DFT results

Crystal; Space group; System; Method; Remark; Result
cubic Co1 F6 Rb2; Fm-3m, No. 225; element: Co; PBEsol+U+V; -; "average Hubbard interaction ⟨U⟩ by the linear-response (LR) method 6.31 eV; linear-response inter-site V averaged over the ligands 1.43 eV; d-orbital contribution to the valence band maximum from PBEsol+U+V 9 %"
BeGa2Se4; I-4; -; rev-vdW-DF2; -; "ρ 4.92 g/cc; decomposition energy ΔEd (compound minus competing phases) -7 meV/atom"
monoclinic Li1 Lu5 Se8; Cm, No. 8; -; r2SCAN+rVV10; -; "ρ 7.12 g/cc; energy of cohesion 5.30 eV/atom"
K2Ti2O3S2; C2/m; -; HSE06; -; calculated energy gap 3.04 eV
monoclinic H3 Li1 Ni2; C2/c, No. 15; compare: mixture; BEEF-vdW; -; "DFT formation energy E_form (BEEF-vdW) -0.087 eV/atom; formation energy uncertainty from the BEEF-vdW ensemble 0.065 eV/atom; spread in the energy relative to the mixture of competing phases 66 meV/atom; ensemble probability of stability against decomposition into its competing phases 26 %"
monoclinic Al1 C2 Li1 N4; C2/m, No. 12; -; HSE06; -; formation energy per atom -0.51 eV/atom
monoclinic Nb1 O12 Ti5; C2/m, No. 12; -; r²SCAN; the magnetic order is undecided; "largest atomic magnetic moment 0.13 Bohr magnetons; saturation magnetisation μ_0M_s 0.06 T; spin polarization ratio at the Fermi energy (absolute value) 75 %; magnetic energy difference ΔE = E_other − EFM (lowest-energy other order) 3 meV per magnetic atom"
rhombohedral Co7 Fe6; R-3m, No. 166; -; GGA-PBE; -; V/N 11.7 Å³ per atom
tetragonal As1 O3 Tl1; P-42₁c, No. 114; spin-restricted; r2SCAN+rVV10; -; "ρ 6.54 g/cc; energy of cohesion 4.04 eV/atom"
rhombohedral Cu1 O3 Tl1; R3c, No. 161; -; r²SCAN; -; "ρ 9.51 g/cc; decomposition energy ΔEd (compound minus competing phases) 71 meV/atom"
orthorhombic Ag1 Bi1 Na2; Cmcm, No. 63; -; r2SCAN+rVV10; -; "modulus of rigidity 15.3 GPa; E 38.3 GPa"
BaSb2O4; P-1; -; r2SCAN+rVV10; -; calculated min. direct gap 2.23 eV